First-principles data

formula, method, remark, p-type barrier height [eV]
"crystalline Hf₃Lu/a-ZrO₂ interface, with 2 interfacial O atoms per nm²", r2SCAN with HSE06 band edges, a learned potential made the glass; doubtful, 4.284